[DFT-r2SCAN] Mg3Y3PtSi2 (P-62m): formation energy = -0.85 eV per atom
[DFT-PBEsol] rhombohedral magnesium bismuthide (Mg3Bi2) (No. 167): formation energy = -0.20 eV per atom [measured: Mg3Bi2 (P-3m1): formation enthalpy = -126.8 kJ/mol, or -0.2628 eV/atom]
[DFT-HSE06] orthorhombic Sr2Si3 (No. 63) (remark: doubtful: it includes the strain energy of another functional's geometry): formation energy = -0.37 eV per atom
[PET-OMat-S (machine-learned potential)] triclinic Sr4Ca4Mg3Ag (No. 1): formation energy = -0.06 eV per atom